Within BLYP, GaZn2V in P4/mmm is found to have a volume of 14.6 Å³ per atom. Within MS-PBEl, InAu3 in Pmm2 is found to have a density of states within about 0.2 eV of the Fermi level of 0.276 states/eV per atom and a mean Fermi velocity of 11.58 10⁵ m/s. RuNi5Nb4Ti2 in I4mm was studied in optB86b-vdW (remark: doubtful: it includes the strain energy of another functional's geometry), where its formation energy equals -0.25 eV per atom. Within r2SCAN+SOC, full-Heusler SnPd2Sc (+3% [001] uniaxial strain, lateral dimensions fixed) is found to have a density of states within about 0.2 eV of the Fermi level of 0.463 states/eV per atom and a mean Fermi velocity of 5.165 10⁵ m/s. Within r2SCAN, Nb3Ir5 in Amm2 is found to have a density of 16.75 g/cm³, a mean distance to the nearest neighbour of 2.727 Å, a lattice constant a of 4.524 Å, a lattice constant b of 5.603 Å, a lattice constant c of 9.697 Å and a mean distance from the Nb site to its 12 nearest neighbours of 2.798 Å. Within HSE06, AlZnCuCa in R3m is found to have a density of states within about 0.2 eV of the Fermi level of 0.322 states/eV per atom and a mean Fermi velocity of 7.822 10⁵ m/s. Within r2SCAN, Ga2Zn3Se6 in R3 (uniaxially strained by +2% along [0001]) is found to have a volume of 24.2 Å³ per atom. AlGa2AgLa in I-4m2 was studied in LDA (VWN), where its density of states within about 0.2 eV of the Fermi level equals 0.260 states/eV per atom.